Simulation summary

free-standing (101) slab of tetragonal (P42/nmc) HfO<sub>2</sub> with 6 cation layers, indexed on a 3.6 × 3.6 × 5.2 Å cell, bare, doped with 1 Zr for Hf per 45 Å² cell, dopants in the middle layers by r2SCAN on r2SCAN+rVV10 geometries (remark: not checked against measurements; the doped film is only metastable) -> solution energy (taking up monoclinic ZrO2 and giving off monoclinic HfO2) -0.058 eV per Zr, magnitude of the doping-induced change in the vacuum-level step 0.00 eV